| formula | case | method | remark | ε(0/-1) − E_VBM, InAs [eV] | CTL (0/-1) depth below the InAs CBM [eV] | trap energy ET − EV for the 0/-1 transition, with respect to the a-HfO2 valence band [eV] | trap depth below the conduction band of amorphous HfO2, 0/-1 transition [eV] | ε(-1/-2) − E_VBM, InAs [eV] | CTL (-1/-2) depth below the InAs CBM [eV] |
|---|---|---|---|---|---|---|---|---|---|
| In_As near the HfO2/In-terminated InAs(001) interface | 8.2 Å into the InAs from interface 1, the upper cation-terminated (001) face of InAs against HfO2, at a site bonded to 4 In | HSE | one site in one model; one charge is only metastable; this method missed its lab check | 0.58 | -0.34 | 3.14 | 2.41 | 0.88 | -0.63 |